Computed values

Ag2ZnS4C4N4 (C2/c) / r2SCAN meta-GGA / K/G 1.94 / compressional wave velocity 2.76 km/s / shear-wave speed c_s 1.52 km/s / average speed of sound 1.70 km/s / T_D 185 K / κ_L,min 0.43 W m-1 K-1
AgLiRb2F6 (Fm-3m) / r2SCAN meta-GGA / calculated lowest direct bandgap 1.24 eV